{"formula": "Zr-doped Σ7 (321)[-111] symmetric tilt grain boundary in fcc Cu", "case": "most compressed Cu substitutional site, solute coverage 1/0.96 nm⁻²", "xc": "r²SCAN", "remark": "this method missed its lab check", "segregation energy relative to a substitutional site in bulk Cu (negative = favorable segregation) [eV]": 0.27}
{"formula": "P at the coincidence interface of Cu(111) with N-terminated wurtzite AlN(000-1)", "case": "one solute atom per 0.72 nm², matched at 13:9 surface cells, rotated by 13.9°, AlN strained by -2.2% and -2.2%", "xc": "GGA-PBEsol", "remark": "not checked against measurements; an idealized interface, with no sites tried inside the AlN; the cell's two interfaces act on each other across the thin layer", "segregation energy at the preferred site with respect to the substitutional position in bulk Cu (negative = exothermic) [eV]": -0.49}